DFT results

| compound | method | remark | defect segregation energy, E_seg, from the RuAl bulk to the boundary (negative for attraction) [eV] |
|---|---|---|---|
| substitutional Mn–V_Ru pair diffusion along the Σ3 (111)[11̄0] symmetric tilt grain boundary in CsCl-type RuAl | DFT (r2SCAN) | not checked against measurements | -0.75 |